Simulation summary

When the P-doped (21-31) twin boundary in hcp Ru (at interstitial sites, 3.21 atoms nm⁻² of solute) is calculated with r2SCAN + Landauer transport (remark: this method missed its lab check on pure metals' clean boundaries; may not be converged), the change in specific resistance relative to the clean grain boundary is -0.028 fΩ m², the RA product is 0.739 fΩ m², the average probability of electron reflection is 52.8 % and the areal Landauer conductance is 0.7145 ×10¹⁵ S/m².
We ran LAK + Landauer transport on Cl-decorated Σ11 (113)[1-10] STGB of FCC Rh (replacing Rh, 8.35 solute atoms per nm²) (remark: the same calculation in r2SCAN missed its lab check on pure metals' clean boundaries) and found that its change in specific resistance relative to the clean grain boundary is 0.382 fΩ m², its RA product is 0.568 fΩ m², its average probability of electron reflection is 57.5 % and its areal Landauer conductance is 1.012 ×10¹⁵ S/m².
We ran r2SCAN + Landauer transport on C at the asymmetric 52.2° grain boundary (3 -4 0)/(2 -11 10) (Σ75) in bcc Mo (lowest arrangement found, 5.37 solute atoms per nm²) (remark: this method missed its lab check on pure metals' clean boundaries) and found that its change in specific resistance relative to the clean grain boundary is 0.229 fΩ m², its RA product is 1.17 fΩ m², its mean electron reflectance with the (3 -4 0) grain as the incident side is 58.3 %, its mean electron reflectance with the (2 -11 10) grain as the incident side is 57.7 % and its areal Landauer conductance is 0.4945 ×10¹⁵ S/m².
When Ni-site Si in the Σ5 (210)/[001] symmetric tilt GB of NiAl with the CsCl structure (1.36 solutes per nm² of boundary) is calculated with LAK + Landauer transport (remark: the same calculation in r2SCAN missed its lab check on pure metals' clean boundaries; may not be converged), the change in specific resistance relative to the clean grain boundary is 0.078 fΩ m², the RA product is 0.930 fΩ m², the average probability of electron reflection is 48.5 % and the areal Landauer conductance is 0.5221 ×10¹⁵ S/m².
When Ni impurity at the fcc Cu Σ9 (221)[1-10] symmetric tilt GB (replacing Cu, 5.21 solute atoms per nm²) is calculated with LAK + Landauer transport (remark: the same calculation in r2SCAN missed its lab check on pure metals' clean boundaries; the solute hardly binds there; the solute's site lies off the boundary plane; may not be converged), the change in specific resistance relative to the clean grain boundary is 0.065 fΩ m², the RA product is 0.320 fΩ m², the average probability of electron reflection is 26.7 % and the areal Landauer conductance is 0.8344 ×10¹⁵ S/m².
We ran LAK + Landauer transport on Al-site Si in the Σ5 (310)/[001] symmetric tilt GB of RuAl with the CsCl structure (3.55 solutes per nm² of boundary) (remark: the same calculation in r2SCAN missed its lab check on pure metals' clean boundaries; may not be converged) and found that its change in specific resistance relative to the clean grain boundary is 0.2 fΩ m², its RA product is 2.77 fΩ m², its average probability of electron reflection is 78.3 % and its areal Landauer conductance is 0.2823 ×10¹⁵ S/m².